First-principles data

Compound & Space group & Functional & Result \\
\hline
rhombohedral TiCrC2 & R-3m, No. 166 & r2SCAN & ρ 5.45 g/cc; formation energy with respect to competing phases 67 meV per atom; cohesive energy per atom 6.27 eV/atom; total DOS at the Fermi energy 0.49 per eV per atom \\
tetragonal Ra2SrI6 & I4/mmm, No. 139 & r2SCAN, of the electrons alone & birefringence Δn 0.005; real part of the refractive index 1.879 \\
orthorhombic BeIn2F4 & Pnma, No. 62 & r2SCAN & formation energy with respect to competing phases 21 meV per atom \\
tetragonal ScTiSi & P4/nmm, No. 129 & PBEsol & net magnetization 0.00 μ_B/atom \\
hexagonal CsK2 & P63/mmc, No. 194 & r2SCAN & E_form 0.02 eV/atom \\
Re4Tc & R-3m & r2SCAN & E_form 0.01 eV/atom \\
Ra2LuPaO6 & Fm-3m & r2SCAN & net magnetization 0.00 μ_B/atom \\
hexagonal NiHfS2 & P63mc, No. 186 & HSE06 & calculated Eg^dir 1.20 eV \\